{"compound": "Zn(C2H5)2* → Zn(C2H5)* + C2H5* on Ru(0001) precovered with 9.8 O atoms/nm²", "system": "1.02 nm² of surface per periodic cell", "method": "r²SCAN+rVV10//rev-vdW-DF2", "remark": "the same calculation in rev-vdW-DF2 missed its lab check on clean surfaces' barriers; the clean surface's value is doubtful; it binds differently on the clean surface", "transition-state energy relative to that on the clean surface, both referenced to the gas phase [eV]": 0.09}